Simulation summary

We ran PBE on a neutral Na vacancy (11-fold site) in Na6GeSe (space group P-6m2) (24-atom cell) and found that its density of states within about 0.4 eV of the Fermi level is 0.246 states/eV per atom.
We ran r²SCAN+rVV10 on a neutral vacancy on the Ir sublattice in Lu2IrAgBi2 (space group #160) (24-atom cell) and found that its density of states within about 0.4 eV of the Fermi level is 0.198 states/eV per atom.
We ran rSCAN on O incorporated on the N sublattice in Hf3AlN (space group #63) (1 in 6) and found that its density of states within about 0.4 eV of the Fermi level is 0.438 states/eV per atom.
We ran LDA on Fe incorporated on the Pt sublattice in α-Pt2Si (1 in 16) and found that its density of states within about 0.4 eV of the Fermi level is 0.293 states/eV per atom.
When Re2WO9 (space group P-3m1) is calculated with PBE, the density of states within about 0.4 eV of the Fermi level is 0.187 states/eV per atom.
We ran PBE on P incorporated on the Ge sublattice (next to 4 Sn) in Sn3Ge2Si (space group #156) (25% P) and found that its density of states within about 0.4 eV of the Fermi level is 0.188 states/eV per atom.
We ran r²SCAN+rVV10 on Pb incorporated on the Zr sublattice in HfZrN2 (space group #166) (1 in 7) and found that its density of states within about 0.4 eV of the Fermi level is 0.268 states/eV per atom.
We ran PBE on a neutral native Au interstitial in zeta′-Au5Sn (24-atom cell) (remark: doubtful: the k-mesh, or the interpolation on it, may be too coarse) and found that its density of states within about 0.4 eV of the Fermi level is 0.245 states/eV per atom.
When CsAgF3 (space group #140) is calculated with MS2, the density of states within about 0.4 eV of the Fermi level is 0.243 states/eV per atom.
When Pt2Pd4Si3 (space group Amm2) is calculated with TPSS (remark: doubtful), the density of states within about 0.4 eV of the Fermi level is 0.205 states/eV per atom.
When MnFeNi2Pt4 (space group #139) is calculated with LDA, the density of states within about 0.4 eV of the Fermi level is 0.984 states/eV per atom, the spin polarisation near the Fermi level is -10.87 % and the largest spin moment on one atom is 3.298 μB.
When the neutral N interstitial in Cu3Sn (space group #194) (24-atom cell) is calculated with LDA, the density of states within about 0.4 eV of the Fermi level is 0.312 states/eV per atom.
When a neutral vacancy on the Mo sublattice (site 1 of 5) in WMo7N8 (space group #25) (32-atom cell) is calculated with PBEsol, the density of states within about 0.4 eV of the Fermi level is 0.369 states/eV per atom.
We ran PBEsol on Y incorporated on the K sublattice in KBi2 (space group #227) (1 in 8) (remark: doubtful: the k-mesh, or the interpolation on it, may be too coarse) and found that its density of states within about 0.4 eV of the Fermi level is 0.416 states/eV per atom.
When Mn2CuAuIn8 (space group #89) is calculated with PBEsol (remark: not the ground state), the density of states within about 0.4 eV of the Fermi level is 0.617 states/eV per atom, the spin polarisation near the Fermi level is -26.87 % and the largest spin moment on one atom is 3.149 μB.
When a neutral Sn vacancy in NiAs-type SnCu (space group P63/mmc) (32-atom cell) is calculated with r2SCAN, the density of states within about 0.4 eV of the Fermi level is 0.326 states/eV per atom.
When Sn incorporated on the Zr sublattice (next to 3 C and 3 N) in Zr3CN2 (space group #164) (1 in 12) is calculated with PBEsol, the density of states within about 0.4 eV of the Fermi level is 0.312 states/eV per atom.
We ran PBEsol on Au incorporated on the Pd sublattice in PdNiSi2 (space group #11) (1 in 8) and found that its density of states within about 0.4 eV of the Fermi level is 0.336 states/eV per atom.
When CoNi3O4 (space group #65) is calculated with PBE, the density of states within about 0.4 eV of the Fermi level is 0.726 states/eV per atom, the spin polarisation near the Fermi level is -45.82 % and the largest spin moment on one atom is 2.475 μB.
When half-Heusler LiAlGe is calculated with r2SCAN, the density of states within about 0.4 eV of the Fermi level is 0.021 states/eV per atom.
When Al incorporated on the Ge sublattice (site 3 of 3) in Ni4SiGe3 (space group #6) (16.7% Al) is calculated with PBEsol, the density of states within about 0.4 eV of the Fermi level is 0.304 states/eV per atom.
When Zr incorporated on the Li sublattice in LiMg7 (space group #187) (25% Zr) is calculated with r²SCAN+D3(BJ), the density of states within about 0.4 eV of the Fermi level is 0.404 states/eV per atom.
When a neutral Nb vacancy in ScNbB2 (space group Pmn21) (32-atom cell) is calculated with r2SCAN, the density of states within about 0.4 eV of the Fermi level is 0.518 states/eV per atom.
When Sr2Pd2In (space group C2/c) is calculated with PBE, the density of states within about 0.4 eV of the Fermi level is 0.490 states/eV per atom.
When VNbO4 (space group #65) is calculated with BLYP, the density of states within about 0.4 eV of the Fermi level is 0.530 states/eV per atom, the spin polarisation near the Fermi level is 77.84 % and the largest spin moment on one atom is 1.466 μB.
When a neutral Hf vacancy in HfZr3N4 (space group Imm2) (32-atom cell) is calculated with PBEsol, the density of states within about 0.4 eV of the Fermi level is 0.270 states/eV per atom.
When Sn incorporated on the Ti sublattice in TiSe (space group #62) (25% Sn) is calculated with r2SCAN, the density of states within about 0.4 eV of the Fermi level is 0.625 states/eV per atom.
When O incorporated on the N sublattice in TaNbN (space group #129) (1 in 8) is calculated with PBE, the density of states within about 0.4 eV of the Fermi level is 0.569 states/eV per atom.
When Al substituting for Hg in Mg2Hg (space group Pnma) (1 in 8) is calculated with LDA, the density of states within about 0.4 eV of the Fermi level is 0.335 states/eV per atom.
We ran PBEsol on a neutral vacancy on the Pd sublattice in Li2CdPd (space group #225) (32-atom cell) and found that its density of states within about 0.4 eV of the Fermi level is 0.336 states/eV per atom.
When Ti2MoWSi8 (space group #21) is calculated with PBEsol, the density of states within about 0.4 eV of the Fermi level is 0.360 states/eV per atom and the energy of mixing from TiWSi4 and TiMoSi4 in the F222 structure is -0.266 meV/atom.
We ran PBEsol on TiW3Ge8 (space group #6) and found that its density of states within about 0.4 eV of the Fermi level is 0.330 states/eV per atom.